Calculations on the (331) surface plane of Rh2ZnTe in Fm-3m, #225 with r²SCAN+rVV10 yield a WF of 4.73 eV.
With DFT (r2SCAN), we obtain for the (20-21) surface plane of ordered K0.25Na0.75 in P6_3/mmc, #194 a WF of 2.54 eV.
Calculations on the (111) surface plane of Sr3LaO4 in P4/mmm, #123 with r²SCAN+rVV10 yield a WF of 2.76 eV.
Calculations on the (11-22) surface of Hf10Ga7 in P-31m with DFT (r2SCAN) yield a WF of 4.07 eV.
With DFT (r2SCAN), we obtain for the (110) surface plane of Zr5Ir3Au7 in I4mm, #107 a WF of 4.41 eV.
With DFT (r2SCAN), we obtain for the (110) surface of NiB in Cmcm (no spin) a WF of 4.81 eV.
Calculations on the (105) surface of Cu3Au2 in I4/mmm with r²SCAN+rVV10 yield a WF of 4.91 eV.
With DFT (r2SCAN), we obtain for the (100) surface plane of CaNiO3 in Pnma, #62 (nonmagnetic calculation) a WF of 6.41 eV.